We ran r2SCAN on a freestanding 1.28 nm (100) film of NiSi (space group Pnma, No. 62) (atomic layers: 20, termination: Si on Ni (both surfaces), as-cut outer layer spacing: 0.87 Å, adsorbate: O (ordered, top surface), coverage: 5.4 atoms/nm², temperature: 300 K, current direction: [010]) (remark: not checked against measurements) and found that its ballistic conductance per unit width G/W is 7.97 G₀/nm, its area-normalized ballistic conductance is 0.483 ×10¹⁵ S/m², its (G_bal/A)/(G_bal/A)_bulk is 0.852, its conductivity relative to bulk at the same constant relaxation time is 0.604 and its fraction of the adsorbate-free film's ballistic conductance along the same lattice direction is 0.935. When gaseous GaMe2(dmp) (name: (3-dimethylaminopropyl)dimethylgallium) is calculated with binary-encounter-Bethe (BEB) theory on G0W0 levels//ωB97X-D3(BJ) (remark: not checked against measurements), the position of the maximum in the electron ionisation cross-section is 73 eV. When an O atom (bonded to 1 In, 1 Ga and 1 Zn; 3.56 Å from the defect) at an O vacancy (charge +2; the missing O was bonded to 2 In and 1 Ga; nearest metals In at 1.4 Å, In at 2.5 Å, Zn at 2.9 Å, Ga at 3.0 Å and Zn at 3.3 Å) in a-InGaZnO (In:Ga:Zn = 5:1:3) is calculated with HSE06 on r²SCAN geometries (remark: such values missed their lab check; a learned potential made the glass; includes a lasting rearrangement of the glass), the ¹⁷O NMR quadrupolar coupling parameter C_Q is 5.27 MHz. We ran r2SCAN on an O atom (bonded to 3 Ga at 1.88 to 1.95 Å) in am-Ga2O3 (quenched sample no. 8, free of defects) (remark: such values missed their lab check; a learned potential made the glass) and found that its ¹⁷O NMR quadrupolar coupling parameter C_Q is 4.84 MHz and its asymmetry parameter η of the electric field gradient tensor is 0.23. We ran HSE06 on r²SCAN geometries on a Zn atom (bonded to 4 O; 3.88 Å from the defect) at interstitial H (charge -1; as a hydroxyl; nearest metals Zn at 2.4 Å, Zn at 2.5 Å, Ga at 2.5 Å, In at 2.8 Å and Ga at 3.0 Å) in amorphous In-Ga-Zn oxide (In:Ga:Zn = 2:1:3) (remark: such values missed their lab check; a learned potential made the glass; metals trap two of the electrons, and in HSE06 such forms are almost never as stable as charge +1; includes a lasting rearrangement of the glass) and found that its ⁶⁷Zn quadrupole coupling constant (C_Q) is 12.5 MHz. We ran r²SCAN+rVV10 on the reaction Sn-O-H* + TiCl4 → Sn-O-TiCl3* + HCl (next cycle's ligand exchange; following O-H* + SnCl4 → O-SnCl3* + HCl and then O-SnCl3* + H2O → O-SnCl2(OH)* + HCl and then O-SnCl2(OH)* + H2O → O-SnCl(OH)2* + HCl and then O-SnCl(OH)2* + H2O → O-Sn(OH)3* + HCl; the grafted Sn is bonded to one O and one OH of the surface) on α-cristobalite SiO2(101) with a single-silanol surface concentration of 4.9 × 10¹⁴ cm⁻² (lateral cell size 1.63 nm²) (remark: this method missed its lab check on barriers; a lower path may exist; the starting surface has a lower form) and found that its energy barrier relative to the adsorbed reactants is 0.68 eV, its transition-state energy relative to the separated reactants is -0.53 eV, its reverse activation energy relative to the adsorbed products is 0.16 eV and its overall barrier height including desorption, max(E_j − E_i) over all states i and later states j is 0.97 eV. When Re on Al's site in zinc-blende AlAs (space group F-43m) is calculated with r²SCAN with HSE06 band edges, the max. stable charge state q is 2 e. We ran TASK on interstitial O at the interfaces of SiO2 on both polar surfaces of Al0.25Ga0.75N (2.4 Å into the Al0.25Ga0.75N from interface 2, the N face, (000-1), of Al0.25Ga0.75N against SiO2, bonded to 2 Al + 2 Ga at charge +2, bonded to 2 Al + 1 Ga at charge -2) (remark: one site in one model; a metastable level in HSE06; includes a wider rearrangement of the stack; not converged with the cell's size; an unsure charge correction; the same calculation in HSE06 missed its lab check) and found that its -1/-2 CTL relative to the Al0.25Ga0.75N VBM is 1.21 eV. When an In atom (bonded to 5 O; 2.75 Å from the defect) at interstitial H (charge +1; as a hydroxyl; nearest metals Ga at 2.3 Å, Ga at 2.5 Å, In at 2.7 Å, In at 2.8 Å and Ga at 3.3 Å) in amorphous In-Ga oxide (In:Ga = 1:1) is calculated with LAK on r²SCAN geometries (remark: such values missed their lab check, which had only other elements; a learned potential made the glass; includes a lasting rearrangement of the glass), the ¹¹⁵In NMR quadrupolar coupling parameter C_Q is 127 MHz. When a Hf–O defect pair (Hf_Si–O_i) in β-Si3N4 (charge -1, spin 1/2, about C1 symmetry, nucleus: Si with 4 N at 1.76 to 1.85 Å and 1 O at 1.79 Å, 1.79 Å from the atom with the most spin) is calculated with HSE06 (remark: this charge is never the stable one), the Voronoi spin population of the atom is -0.010 electrons, the net s-electron spin within the atom's projector augmented-wave sphere is -0.003 electrons, the atomic p spin population ρ_p (PAW sphere) is -0.005 electrons and the integrated d spin density inside the atomic PAW sphere is -0.001 electrons. We ran LDA on a perovskite (BaZrO3)_8 cell with Ga occupying 1 and Ta occupying 1 of the Zr positions (most stable configuration found, fully relaxed, P4/m symmetry, pseudocubic a ≤ b ≤ c) (remark: not checked against measurements) and found that its unit-cell dimension a is 4.102 Å, its unit-cell dimension b is 4.102 Å, its unit-cell edge length c is 4.122 Å, its volume per formula unit is 69.35 Å³ and its mean metal–anion–metal bridging angle between octahedra is 174.4 deg. When the etch step *TiF3 + *F → TiF4(g) (the Ti is an adatom, and takes F from the terrace) on Ti(0001) with 7.6×10¹⁴ cm⁻² F adsorbed on the terrace (A = 1.19 nm² per surface cell) is calculated with transition-state theory on rev-vdW-DF2//r²SCAN+rVV10 (remark: not checked against measurements; a higher saddle may lie on the way; its electronic state is in doubt; r2SCAN+rVV10's magnetism here may be an artefact; the products lie above the transition state), the lg(k/s⁻¹) for passage over the barrier at 25 °C is -1.3, the lg(k/s⁻¹) for passage over the barrier at 250 °C is 4.8 and the lg(k/s⁻¹) for passage over the barrier at 600 °C is 8.0.